Formula; Symmetry; Functional; Mean atoms-in-molecules (AIM) basin volume for Ag [Å^3]; Mean atoms-in-molecules (AIM) basin volume for Br [Å^3]; Mean atoms-in-molecules (AIM) basin volume for Cl [Å^3]
Ag5Br5Cl2; P-1; r²SCAN+rVV10; 18.9; 29.1; 26.6